Computed values

* an adatom of Ni on free-standing monolayer WS2 (2H) under 4% biaxial tension: HSE06 favored charge state with the Fermi energy at the gap centre 0.00 e, most positive stable charge state 1 e, minimum stable defect charge q_min 0.00 e
* Li adsorbed on free-standing monolayer 1T-HfS₂: r²SCAN+rVV10 favored charge state with the Fermi energy at the gap centre 1 e
* silver adatom on a single layer of InSe in vacuum, with no substrate: rev-vdW-DF2 favored charge state with the Fermi energy at the gap centre 1 e
* Si_S point defect in suspended monolayer GaS: HSE06 favored charge state with the Fermi energy at the gap centre 0.00 e, most positive stable charge state 1 e, minimum stable defect charge q_min -1 e
* two Cl atoms substituting for neighbouring S atoms in the same atomic plane of free-standing monolayer 2H-MoS₂: r²SCAN+rVV10 favored charge state with the Fermi energy at the gap centre 1 e
* HfSiO4 (I41/amd), Ir on Si's site, with the pure elements as reservoirs: HSE06 (remark: a hybrid suits this metal reservoir poorly; not checked against measurements) preferred defect charge q with the electron chemical potential at mid-gap 0.00 e, defect formation energy ΔH_D,q (q = +2, E_F = E_V) 6.59 eV, defect formation energy ΔH_D,q (q = +1, E_F = E_V) 7.97 eV, defect formation energy ΔH_D,q (q = -1, E_F = E_V) 14.02 eV, defect formation energy ΔH_D,q (q = -2, E_F = E_V) 19.08 eV, defect formation energy ΔH_D,q (q = -4, E_F = E_V) 29.91 eV
* S on As's site in free-standing monolayer arsenene (buckled honeycomb): HSE06 favored charge state with the Fermi energy at the gap centre 0.00 e, most positive stable charge state 1 e, minimum stable defect charge q_min -1 e
* substrate-free 1L 2H-MoSe₂ with one Sc adatom: r²SCAN+rVV10 favored charge state with the Fermi energy at the gap centre 1 e